Crystal  Space group  Case  Functional  Substitution energy E_sub [eV]
TiTaRu₂  No. 65  substitutional hafnium on the titanium site (HfTi) (site 2 of 2), 1 in 6  r2SCAN  0.19
Ta3FeS6  P6322  Ru substituting for Fe, 1 in 4  PET-OMat-S (machine-learned potential)  0.08
NiAs-type ScTe  No. 194  substitutional titanium on the scandium site (TiSc), 1 in 18  r2SCAN  1.09
SrBi₂Al₂O₇  No. 155  substitutional germanium on the aluminum site (GeAl), 1 in 8  SevenNet-l3i5 (machine-learned potential)  3.26